{"formula": "RhSn", "sg": "P213", "xc": "r2SCAN", "√⟨u²⟩ per Cartesian component for Rh at 298 K [Å]": 0.077, "√⟨u²⟩ per Cartesian component for Sn at 298 K [Å]": 0.072}
{"formula": "Ba2TiSe4", "sg": "P21/m", "xc": "r2SCAN+rVV10", "√⟨u²⟩ per Cartesian component for Ba at 298 K [Å]": 0.124, "√⟨u²⟩ per Cartesian component for Ti at 298 K [Å]": 0.107, "√⟨u²⟩ per Cartesian component for Se at 298 K [Å]": 0.130}
{"formula": "GaSiAsS", "sg": "P3m1", "xc": "r2SCAN+rVV10", "√⟨u²⟩ per Cartesian component for Ga at 298 K [Å]": 0.104, "√⟨u²⟩ per Cartesian component for Si at 298 K [Å]": 0.099, "√⟨u²⟩ per Cartesian component for As at 298 K [Å]": 0.100, "√⟨u²⟩ per Cartesian component for S at 298 K [Å]": 0.103}
{"formula": "La2Mo3O12 (lanthanum molybdenum oxide)", "sg": "C2/c", "xc": "r2SCAN", "√⟨u²⟩ per Cartesian component for La at 298 K [Å]": 0.084, "√⟨u²⟩ per Cartesian component for Mo at 298 K [Å]": 0.093, "√⟨u²⟩ per Cartesian component for O at 298 K [Å]": 0.117}
{"formula": "In3S4 (indium sulfide)", "sg": "Fd-3m", "xc": "r2SCAN", "√⟨u²⟩ per Cartesian component for In at 298 K [Å]": 0.131, "√⟨u²⟩ per Cartesian component for S at 298 K [Å]": 0.127}
{"formula": "RbK2TlI4 (rubidium potassium thallium iodide)", "sg": "P2/m", "xc": "r2SCAN+rVV10", "√⟨u²⟩ per Cartesian component for Rb at 298 K [Å]": 0.184, "√⟨u²⟩ per Cartesian component for K at 298 K [Å]": 0.187, "√⟨u²⟩ per Cartesian component for Tl at 298 K [Å]": 0.194, "√⟨u²⟩ per Cartesian component for I at 298 K [Å]": 0.185}
{"formula": "Ca1 Ge1 Ir1 O6", "sg": "P-31c", "xc": "r2SCAN", "√⟨u²⟩ per Cartesian component for Ca at 298 K [Å]": 0.082, "√⟨u²⟩ per Cartesian component for Ge at 298 K [Å]": 0.067, "√⟨u²⟩ per Cartesian component for Ir at 298 K [Å]": 0.061, "√⟨u²⟩ per Cartesian component for O at 298 K [Å]": 0.081}
{"formula": "InHfSbO6", "sg": "P-31c", "xc": "r2SCAN", "√⟨u²⟩ per Cartesian component for In at 298 K [Å]": 0.064, "√⟨u²⟩ per Cartesian component for Hf at 298 K [Å]": 0.067, "√⟨u²⟩ per Cartesian component for Sb at 298 K [Å]": 0.057, "√⟨u²⟩ per Cartesian component for O at 298 K [Å]": 0.074}
{"formula": "CdAs2 (cadmium arsenide)", "sg": "I4_122", "xc": "r2SCAN+rVV10", "√⟨u²⟩ per Cartesian component for Cd at 298 K [Å]": 0.135, "√⟨u²⟩ per Cartesian component for As at 298 K [Å]": 0.102}
{"formula": "KMnAs (potassium manganese arsenide)", "sg": "P4/nmm", "xc": "r2SCAN+rVV10", "√⟨u²⟩ per Cartesian component for K at 298 K [Å]": 0.125, "√⟨u²⟩ per Cartesian component for Mn at 298 K [Å]": 0.099, "√⟨u²⟩ per Cartesian component for As at 298 K [Å]": 0.096}
{"formula": "Sr4GaRuO8", "sg": "Cmmm", "xc": "r2SCAN", "√⟨u²⟩ per Cartesian component for Sr at 298 K [Å]": 0.079, "√⟨u²⟩ per Cartesian component for Ga at 298 K [Å]": 0.061, "√⟨u²⟩ per Cartesian component for Ru at 298 K [Å]": 0.054, "√⟨u²⟩ per Cartesian component for O at 298 K [Å]": 0.089}
{"formula": "Ag1 As1 Rb2 S4", "sg": "P-1", "xc": "r2SCAN+rVV10", "√⟨u²⟩ per Cartesian component for Rb at 298 K [Å]": 0.176, "√⟨u²⟩ per Cartesian component for Ag at 298 K [Å]": 0.185, "√⟨u²⟩ per Cartesian component for As at 298 K [Å]": 0.124, "√⟨u²⟩ per Cartesian component for S at 298 K [Å]": 0.150}
{"formula": "BaTa2O6 (barium tantalum oxide)", "sg": "P-31m", "xc": "r2SCAN", "√⟨u²⟩ per Cartesian component for Ba at 298 K [Å]": 0.111, "√⟨u²⟩ per Cartesian component for Ta at 298 K [Å]": 0.089, "√⟨u²⟩ per Cartesian component for O at 298 K [Å]": 0.103}
{"formula": "CoSn intermetallic", "sg": "P6/mmm", "xc": "r2SCAN", "√⟨u²⟩ per Cartesian component for Co at 298 K [Å]": 0.076, "√⟨u²⟩ per Cartesian component for Sn at 298 K [Å]": 0.077}
{"formula": "Al2 Ba1 Se2 Te2", "sg": "Cccm", "xc": "r2SCAN+rVV10", "√⟨u²⟩ per Cartesian component for Ba at 298 K [Å]": 0.137, "√⟨u²⟩ per Cartesian component for Al at 298 K [Å]": 0.115, "√⟨u²⟩ per Cartesian component for Te at 298 K [Å]": 0.117, "√⟨u²⟩ per Cartesian component for Se at 298 K [Å]": 0.121}
{"formula": "Ca4 P2 Te1", "sg": "Fd-3m", "xc": "r2SCAN+rVV10", "√⟨u²⟩ per Cartesian component for Ca at 298 K [Å]": 0.128, "√⟨u²⟩ per Cartesian component for P at 298 K [Å]": 0.123, "√⟨u²⟩ per Cartesian component for Te at 298 K [Å]": 0.136}
{"formula": "A-site-ordered perovskite HoCu3Fe4O12", "sg": "Im-3", "xc": "r2SCAN+U", "√⟨u²⟩ per Cartesian component for Ho at 298 K [Å]": 0.096, "√⟨u²⟩ per Cartesian component for Cu at 298 K [Å]": 0.060, "√⟨u²⟩ per Cartesian component for Fe at 298 K [Å]": 0.063, "√⟨u²⟩ per Cartesian component for O at 298 K [Å]": 0.075}
{"formula": "Zn2FeCr3O8", "sg": "R-3m", "xc": "r2SCAN+U", "√⟨u²⟩ per Cartesian component for Zn at 298 K [Å]": 0.071, "√⟨u²⟩ per Cartesian component for Fe at 298 K [Å]": 0.065, "√⟨u²⟩ per Cartesian component for Cr at 298 K [Å]": 0.057, "√⟨u²⟩ per Cartesian component for O at 298 K [Å]": 0.067}
{"formula": "O5 P1 Ta1", "sg": "P4/n", "xc": "r2SCAN", "√⟨u²⟩ per Cartesian component for Ta at 298 K [Å]": 0.054, "√⟨u²⟩ per Cartesian component for P at 298 K [Å]": 0.062, "√⟨u²⟩ per Cartesian component for O at 298 K [Å]": 0.090}
{"formula": "B2 Cu2 S1 Se3", "sg": "C2", "xc": "r2SCAN", "√⟨u²⟩ per Cartesian component for Cu at 298 K [Å]": 0.102, "√⟨u²⟩ per Cartesian component for B at 298 K [Å]": 0.080, "√⟨u²⟩ per Cartesian component for Se at 298 K [Å]": 0.073, "√⟨u²⟩ per Cartesian component for S at 298 K [Å]": 0.074}
{"formula": "TmNiSb (thulium nickel antimonide)", "sg": "F-43m", "xc": "r2SCAN", "√⟨u²⟩ per Cartesian component for Tm at 298 K [Å]": 0.069, "√⟨u²⟩ per Cartesian component for Ni at 298 K [Å]": 0.078, "√⟨u²⟩ per Cartesian component for Sb at 298 K [Å]": 0.067}
{"formula": "Sr4PdO6 (strontium palladium oxide)", "sg": "R-3c", "xc": "r2SCAN", "√⟨u²⟩ per Cartesian component for Sr at 298 K [Å]": 0.079, "√⟨u²⟩ per Cartesian component for Pd at 298 K [Å]": 0.058, "√⟨u²⟩ per Cartesian component for O at 298 K [Å]": 0.084}
{"formula": "Y3MgAlS7 (yttrium magnesium aluminum sulfide)", "sg": "P6_3", "xc": "r2SCAN", "√⟨u²⟩ per Cartesian component for Y at 298 K [Å]": 0.091, "√⟨u²⟩ per Cartesian component for Mg at 298 K [Å]": 0.088, "√⟨u²⟩ per Cartesian component for Al at 298 K [Å]": 0.087, "√⟨u²⟩ per Cartesian component for S at 298 K [Å]": 0.087}
{"formula": "As1 Fe1 P1", "sg": "Pmn2_1", "xc": "r2SCAN", "√⟨u²⟩ per Cartesian component for Fe at 298 K [Å]": 0.050, "√⟨u²⟩ per Cartesian component for As at 298 K [Å]": 0.056, "√⟨u²⟩ per Cartesian component for P at 298 K [Å]": 0.058}
{"formula": "Se1 Sr3 Te2", "sg": "Immm", "xc": "r2SCAN+rVV10", "√⟨u²⟩ per Cartesian component for Sr at 298 K [Å]": 0.106, "√⟨u²⟩ per Cartesian component for Te at 298 K [Å]": 0.101, "√⟨u²⟩ per Cartesian component for Se at 298 K [Å]": 0.104}
{"formula": "Ca2 Cl1 O4 V1", "sg": "Pbcm", "xc": "r2SCAN", "√⟨u²⟩ per Cartesian component for Ca at 298 K [Å]": 0.094, "√⟨u²⟩ per Cartesian component for V at 298 K [Å]": 0.072, "√⟨u²⟩ per Cartesian component for O at 298 K [Å]": 0.100, "√⟨u²⟩ per Cartesian component for Cl at 298 K [Å]": 0.125}
{"formula": "epsilon-TiO", "xc": "r2SCAN+U", "√⟨u²⟩ per Cartesian component for Ti at 298 K [Å]": 0.054, "√⟨u²⟩ per Cartesian component for O at 298 K [Å]": 0.062}
{"formula": "As3 Ge2 P1 Zn2", "sg": "C2", "xc": "r2SCAN", "√⟨u²⟩ per Cartesian component for Zn at 298 K [Å]": 0.103, "√⟨u²⟩ per Cartesian component for Ge at 298 K [Å]": 0.087, "√⟨u²⟩ per Cartesian component for As at 298 K [Å]": 0.087, "√⟨u²⟩ per Cartesian component for P at 298 K [Å]": 0.087}
{"formula": "MnNiAs", "sg": "P-62m", "xc": "r2SCAN", "√⟨u²⟩ per Cartesian component for Mn at 298 K [Å]": 0.090, "√⟨u²⟩ per Cartesian component for Ni at 298 K [Å]": 0.092, "√⟨u²⟩ per Cartesian component for As at 298 K [Å]": 0.079}
{"formula": "In2S3 (indium sulfide)", "sg": "R-3c", "xc": "r2SCAN", "√⟨u²⟩ per Cartesian component for In at 298 K [Å]": 0.101, "√⟨u²⟩ per Cartesian component for S at 298 K [Å]": 0.095}
{"formula": "TaFeSi", "sg": "Pnma", "xc": "r2SCAN", "√⟨u²⟩ per Cartesian component for Ta at 298 K [Å]": 0.057, "√⟨u²⟩ per Cartesian component for Fe at 298 K [Å]": 0.065, "√⟨u²⟩ per Cartesian component for Si at 298 K [Å]": 0.063}
{"formula": "fluorite-type HgF2", "xc": "r2SCAN", "√⟨u²⟩ per Cartesian component for Hg at 298 K [Å]": 0.099, "√⟨u²⟩ per Cartesian component for F at 298 K [Å]": 0.137}